Calculated properties

crystal & space group & system & method & result \\
\hline
NaAlO₂ (sodium aluminum oxide) & No. 8 & - & r²SCAN & EST (hole) 1.12 eV; self-trapped hole level depth 2.37 eV \\
La₅NaSi₁₂O₂N₂₀ & No. 75 & - & r²SCAN+U ΔSCF, scaled to measurement & estimated lowest 4f→5d absorption energy of Ce³⁺ 2.79 eV \\
Rb₂MgBr₄ (rubidium magnesium bromide) & No. 139 & - & HSE06 & computed smallest direct gap 5.29 eV \\
Ta₂Ti₄C₄As₃ & No. 187 & - & r²SCAN & magnetization M 0.00 μB/atom \\
CaZr₃N₄ (calcium zirconium nitride) & No. 221 & - & r²SCAN+rVV10 & magnetization M 0.00 μB/atom \\
Pt₂IrZrSc₂Sb₃ & No. 44 & - & HSE06 & ΔHf -1.31 eV/atom \\
Al₃Si₂As₃ & No. 31 & - & r²SCAN & cell volume per atom 22.2 Å³ per atom \\
PdSe₂O₅ & No. 15 & - & r²SCAN+rVV10 & bulk modulus B0 28 GPa \\
SrNi4O8 & R-3m & (01-15) surface & r²SCAN+U & specific surface energy 0.88 J m⁻² \\
Mg₂Pd₅Si (magnesium palladium silicide) & No. 55 & - & r²SCAN & modulus of rigidity (G) 59 GPa; Young modulus 156 GPa \\
intermetallic Pd₃Pt₅Au₄ & No. 47 & - & r²SCAN & ρ 18.14 g/cm³; energy relative to the most stable decomposition products 22 meV per atom; cohesive energy 4.55 eV/atom; density of states at the Fermi level 1.03 per eV per atom \\
Bi₃InO₆ (bismuth indium oxide) & No. 148 & - & HSE06 & computed smallest direct gap 3.36 eV \\
AlTaN₂ (aluminum tantalum nitride) & No. 194 & (0001)-oriented surface & r²SCAN & specific surface energy 3.10 J m⁻² \\
NbV₂O₆ (niobium vanadium oxide) & No. 136 & (101)-oriented surface & r²SCAN & work function 5.22 eV \\
RbIn4As3Te2 & P-4m2 & - & r²SCAN & magnetization M 0.00 μB/atom \\
Ba32OTe31 & R3m & - & r²SCAN+rVV10 & ρ 5.05 g/cm³; energy relative to the most stable decomposition products 25 meV per atom; cohesive energy 4.48 eV/atom \\